Calculated properties

r²SCAN+rVV10 run on tetragonal SrAg6Ga2 (P4/mmm) finished: shear modulus G = 25 GPa, tensile modulus = 68 GPa
r2SCAN run on atokite (Pd3Sn) finished: shear modulus G = 62 GPa, tensile modulus = 165 GPa
r2SCAN run on monoclinic CrTa11N12 (C2) finished: shear modulus G = 236 GPa, tensile modulus = 576 GPa
r2SCAN run on orthorhombic CdZn4Se4S (Imm2) finished: shear modulus G = 27 GPa, tensile modulus = 71 GPa